First-principles data

[hybrid DFT (HSE06)] 4H-silicon carbide, Si–C defect pair (Si_C–C_i), 4H polytype, charge +1, spin 1/2, on the quasi-cubic site of C, about Cs symmetry, nucleus: Si with 4 C at 1.85 to 1.88 Å, 2.76 Å from the atom with the most spin, mean of 2 alike (remark: this charge is never the stable one; the isotropic part lacks core polarization): weakest principal silicon-29 hyperfine coupling = -80.9 MHz, ²⁹Si A-tensor principal component of second-largest magnitude = -81.4 MHz, ²⁹Si A-tensor eigenvalue of greatest magnitude = -107 MHz